Computed values

[r2SCAN+rVV10] fcc Pt(111) grown on orthorhombic In4Se3(010): shortest interatomic distance across the interface = 2.37 Å, interfacial dipole shift = 1.43 eV